Computed values

| Compound | System | Functional | Remark | Zn 2p core-level shift (CLS) from the mean Zn binding energy in the pristine film [eV] |
|---|---|---|---|---|
| a-InGaZnO$_4$ at a low density of 4.75 g/cm³ | Zn atom (neighbours O at 1.91, 1.92 and 1.95 Å; H at 1.77 Å; nearest metal Zn at 2.90 Å; 1.69 Å from the defect) at an O vacancy holding one H (charge -1; as H on metal; the missing O was bonded to 1 In and 3 Zn; nearest metals Zn at 1.7 Å, In at 2.0 Å, Zn at 2.3 Å, Zn at 3.1 Å and Zn at 3.2 Å) | LAK ΔSCF on r2SCAN geometries | not checked against measurements; a learned potential made the glass; it may ionize in a larger cell; metals trap two of the electrons, and in HSE06 such forms are almost never as stable as charge +1; without the cell's charged background, about 0.2 eV higher per unit of positive charge | 0.09 |